Calculated properties

Measurements on BiFeO3 (perovskite) find a saturation moment per atom of 0.01 μB (in a saturating field, 5 K, weak ferromagnetism of canted antiferromagnet, epitaxial film, SQUID magnetometry). Calculations on tetragonal bismuth ferrite with AM05 yield a net moment of 0.00 μB per atom.

With PBE, we obtain for cubic CeS (cerium monosulfide) (space group #225) (constrained to the LaS lattice) a net moment of 0.47 μB per atom.

Calculations on tetragonal Sr₂RuSnO₆ (strontium ruthenium tin oxide) (space group #87) with HSE03 (remark: not the ground state) yield a net moment of 0.20 μB per atom.

Calculations on Fe2CoCu (space group P2/m) (+3.6% biaxial strain in the (001) plane) with PBEsol yield a net moment of 1.74 μB per atom.

As measured, Pt3Mn (Pm-3m) has a saturation moment per atom of 1.01 μB (Cu3Au type, 0 K, ordered state). Calculations on L12 Pt3Mn (space group Pm-3m) with r2SCAN yield a net moment of 1.16 μB per atom.

Calculations on orthorhombic Sr₂Mn₂O₅ (strontium manganese oxide) (space group #55) (collinear AFM, moments changing sign from one (100) plane to the next) with PBE0 yield a net moment of 0.00 μB per atom.

With LDA, we obtain for tetragonal Sr₂CdMoS₆ (strontium cadmium molybdenum sulfide) (space group #87) a net moment of 0.00 μB per atom.

Calculations on Re3Fe3Pt2 (space group Amm2) (-4.5% uniaxial strain along [001], other dimensions held) with PBE yield a net moment of 0.42 μB per atom.